Simulation summary

PBEsol run on LaYRu₂Co₂B₄ (C222) (remark: without LO-TO splitting) finished: ω_max(Γ) = 722 cm^-1
PET-OMat-S (machine-learned potential) run on NiPtF6 (R-3) (remark: doubtful: the cell and its end members may not have kept one structure) finished: formation energy referenced to the R3̄c phases of PtF₃ and NiF₃ = -285.4 meV/atom